Crystal & Symmetry & Functional & Result \\
\hline
InRbO₂ & R3̄m & r2SCAN+D4 & E_f -1.77 eV/atom \\
L12 Ir₃Hf & - & PET-OMat-S (machine-learned potential) & lowest zone-center optical phonon frequency (negative if imaginary) 123.6 cm^-1 \\